DFT results

formula & space group & case & method & remark & result \\
\hline
amorphous In-Ga-Zn-O (In:Ga:Zn = 3:2:1) & - & O atom (of a hydroxyl; neighbours Zn at 2.03 Å (which has 4 O), In at 2.23 Å (5 O), In at 2.24 Å (6 O); H at 0.969 Å; 0.97 Å from the defect) at interstitial H (charge +1; as a hydroxyl; nearest metals Zn at 2.3 Å, In at 2.4 Å, In at 2.6 Å, In at 2.7 Å and In at 3.5 Å) & r2SCAN ΔSCF & a learned potential made the glass; without the cell's charged background, about 0.2 eV higher per unit of positive charge & XPS chemical shift ΔE$_{b}$ of the O 1s level relative to its mean in the defect-free film 1.56 eV \\
activated complex through which HF oxidatively adds to PtCl2(CO) in the gas phase to yield PtHCl2F(CO) & - & S = 0 pathway & ωB97X-D3(BJ) & - & imaginary-mode wavenumber (magnitude) 1085 cm⁻¹; q$_{Hirshfeld}$ (first reactant fragment) 0.10 e \\
silicon carbodiimide nitride & Aea2 & Ta replacing C ($\mathrm{Ta_{C}}$) & DD-RSH-CAM & - & nearest-neighbour distance d$_{NN}$ of Ta (neighbour: N), charge -3 1.82 Å; Δr(Ta) from the lattice site, q = -3 1.26 Å; nearest-neighbour distance d$_{NN}$ of Ta (neighbour: N), charge -5 1.85 Å; Δr(Ta) from the lattice site, q = -5 1.51 Å \\
polar orthorhombic Pca21 phase of HfO$_{2}$ with selenium on 1.56% of the anion sites & - & stress-free, Hf32O63Se cell, uniform polarization reversal with oxygen crossing the cation planes, through Pbcm & DFT (r2SCAN) & the same calculation in r2SCAN+rVV10 missed its lab check; real films switch at far lower fields & intrinsic coercive field for forward switching, from the steepest slope of the energy path 16.3 MV/cm; homogeneous-switching coercive field from the path's steepest slope, backward 16.2 MV/cm \\